Simulation summary

Task: estimate the GGA-PBE result for triclinic HfSn3Se8 (space group P1).
Answer: N(E) within ~0.4 eV of E_F 0.446 states/eV per atom

Q: What does r²SCAN+D3(BJ) give for InB2Sb3 (space group P-6m2)?
A: The N(E) within ~0.4 eV of E_F is 0.313 states/eV per atom.

Q: What does GGA-PBE give for ZnFeCr4S8 (space group F-43m) (remark: not the ground state; doubtful)?
A: The N(E) within ~0.4 eV of E_F is 0.407 states/eV per atom and the spin polarisation in the vicinity of the Fermi level is -21.67 %.

Task: estimate the GGA-PBE result for hexagonal ScMn2 (space group P6_3/mmc).
Answer: N(E) within ~0.4 eV of E_F 1.101 states/eV per atom

Task: estimate the LDA result for trigonal VW2MoSe8 (space group P3m1).
Answer: N(E) within ~0.4 eV of E_F 0.239 states/eV per atom and highest spin magnetic moment among all atomic sites 0.052 μ_B

Q: What does LDA give for MoReSn2Se8 (space group P3m1)?
A: The N(E) within ~0.4 eV of E_F is 0.430 states/eV per atom.

Task: estimate the PW91 result for monoclinic TiWTaC3 (space group C2).
Answer: N(E) within ~0.4 eV of E_F 0.358 states/eV per atom

Q: What does LDA give for hexagonal TaRuN2 (space group P-6)?
A: The N(E) within ~0.4 eV of E_F is 0.664 states/eV per atom.

Task: estimate the r²SCAN result for hexagonal CaMg4Y (space group P-6m2).
Answer: N(E) within ~0.4 eV of E_F 0.718 states/eV per atom

Task: estimate the rev-vdW-DF2 result for Ga8N5P3 (space group P3m1).
Answer: N(E) within ~0.4 eV of E_F 0.271 states/eV per atom

Q: What does GGA-PBE give for TiZn2 (space group P63/mmc) (on the lattice of TiMn2)?
A: The N(E) within ~0.4 eV of E_F is 0.641 states/eV per atom, the spin polarisation in the vicinity of the Fermi level is -17.05 % and the highest spin magnetic moment among all atomic sites is 0.665 μ_B.

Q: What does GGA-PBE give for tetragonal FePt2Ni9 (space group P4/mmm) (+2% uniaxial strain along [001])?
A: The N(E) within ~0.4 eV of E_F is 1.284 states/eV per atom, the spin polarisation in the vicinity of the Fermi level is -55.14 %, the highest spin magnetic moment among all atomic sites is 2.916 μ_B, the strain energy is 1.939 meV per atom and the uniaxial tensile stress (negative in compression) is 3.016 GPa.

Q: What does GGA-PBEsol give for Ta3AlC2 (space group P63/mmc) (+0.75% biaxial strain in the (10-10) plane)?
A: The N(E) within ~0.4 eV of E_F is 0.198 states/eV per atom, the strain energy is 2.202 meV per atom and the mean in-plane stress σ_∥ (positive = tensile) is 3.654 GPa.

Q: What does GGA-PBE give for HgFeAl4S8 (space group F-43m)?
A: The N(E) within ~0.4 eV of E_F is 0.196 states/eV per atom, the spin polarisation in the vicinity of the Fermi level is -99.06 % and the highest spin magnetic moment among all atomic sites is 3.160 μ_B.

Q: What does GGA-PBEsol give for orthorhombic FePt2Mn (space group Pmmm)?
A: The N(E) within ~0.4 eV of E_F is 0.682 states/eV per atom and the highest spin magnetic moment among all atomic sites is 3.396 μ_B.

Q: What does PW91 give for hexagonal V4InC3 (space group P6_3/mmc) (+4.5% biaxial strain in the (0001) plane, other dimensions held)?
A: The N(E) within ~0.4 eV of E_F is 0.701 states/eV per atom.

Task: estimate the GGA-PBEsol result for SrLa2Sn3O9 (space group P-3m1).
Answer: N(E) within ~0.4 eV of E_F 0.425 states/eV per atom

Task: estimate the GGA-PBEsol result for hexagonal VTaC2 (space group P-6) (+1.2% biaxial strain in the (11-20) plane) (remark: doubtful: the average over energy may be far from the value at the Fermi level itself, and can even change the other way).
Answer: N(E) within ~0.4 eV of E_F 0.513 states/eV per atom

Q: What does optB86b-vdW give for trigonal Nb2S2SeTe (space group P3m1) (P3m1 order with 8% unlike pairs)?
A: The N(E) within ~0.4 eV of E_F is 0.703 states/eV per atom.

Q: What does GGA-PBE give for rhombohedral Zr3Ti4N7 (space group R3m) (-1.5% uniaxial strain along [0001])?
A: The N(E) within ~0.4 eV of E_F is 0.394 states/eV per atom, the strain energy is 2.689 meV per atom and the uniaxial tensile stress (negative in compression) is -5.338 GPa.

Q: What does r²SCAN+rVV10 give for monoclinic Sn4Si4C5Ge3 (space group Pm) (-2.25% biaxial strain in the (100) plane)?
A: The N(E) within ~0.4 eV of E_F is 0.132 states/eV per atom.

Q: What does GGA-PBE give for CsFe2SiAs (space group I4mm) (spins ferromagnetic)?
A: The N(E) within ~0.4 eV of E_F is 0.778 states/eV per atom, the spin polarisation in the vicinity of the Fermi level is -62.97 % and the highest spin magnetic moment among all atomic sites is 1.388 μ_B.

Task: estimate the LDA result for trigonal TaWS2Se2 (space group P3m1) (+0.5% biaxial strain in the (0001) plane).
Answer: N(E) within ~0.4 eV of E_F 0.341 states/eV per atom

Task: estimate the LDA result for monoclinic NbWMo2S8 (space group Cm) (at 3 GPa) (remark: doubtful).
Answer: N(E) within ~0.4 eV of E_F 0.237 states/eV per atom